crystal	system	theory	remark	result
hydroxylated α-cristobalite SiO2(101) (single silanols, 4.9 OH/nm²)	reaction O-SiHMe2* + H2O → O-SiMe2(OH)* + H2 (co-reactant's ligand exchange; following O-H* + SiH2Me2 → O-SiHMe2* + H2; the grafted Si is bonded to one O of the surface), lateral cell size 1.63 nm²	HSE06-D3(BJ)//r2SCAN+rVV10	-	calculated HOMO–LUMO gap of the thin slab before reaction (including surface states) 7.05 eV; top of the slab's occupied states referenced to vacuum before the step -8.27 eV; lowest unoccupied eigenvalue of the slab prior to the step (E_vac = 0) -1.22 eV; calculated band gap E_g of the thin slab with surface states at the transition-state geometry 5.56 eV; calculated thin-slab E_g including surface states after reaction and desorption of any gaseous byproduct 7.00 eV; position of the slab's highest filled level on the vacuum scale following the reaction and release of any volatile product -8.21 eV
β-Si3N4(0001) surface with 6.0 F atoms and 6.0 NH groups per nm²	etch step (*N)2SiF2 + FNO(g) → (*N)SiF3 + *N(NO) (FNO breaking the Si-N back bond; once the site has reacted with 1 HF; the site also has a dative bond to *NH2), 1.50 nm² slab model	r2SCAN+rVV10	one edge is a state of the slab's back	calculated HOMO–LUMO gap of the thin slab before the step, including surface states 4.61 eV; calculated bandgap of the thin slab with surface states in the adsorbed-product configuration 2.99 eV